Calculated properties

According to HSE06 on r2SCAN geometries, an O atom (bonded to 2 In and 2 Zn; 2.69 Å from the defect) at an O vacancy holding one H (charge -1; as H on metal; the missing O was bonded to 1 In, 1 Ga and 2 Zn; nearest metals Zn at 1.7 Å, Zn at 1.8 Å, Ga at 1.8 Å, In at 2.6 Å and Zn at 3.3 Å) in a-InGaZnO4 cooled at a rate of 270 × 10¹² K/s (remark: such values missed their lab check; a learned potential made the glass; it may ionize in a larger cell; metals trap two of the electrons, and in HSE06 such forms are almost never as stable as charge +1) has a ¹⁷O C_Q of 3.04 MHz.